formula & system & theory & remark & segregation energy from its most stable site in bulk Cu (negative if bound) (most stable site) [eV] \\
\hline
Ru at the Σ9 (221)[1-10] symmetric tilt grain boundary in fcc Cu & 1.3 solute atoms per nm² & DFT (PBEsol) & the same calculation in r2SCAN missed its lab check; the solute's site lies off the boundary plane & 0.01 \\